Computed values

PBEsol predicts that the (100) Tl2ZnGeSe4 surface [I-42m, tetragonal] (11.9 Å thick layer) has an electron affinity of 4.95 eV.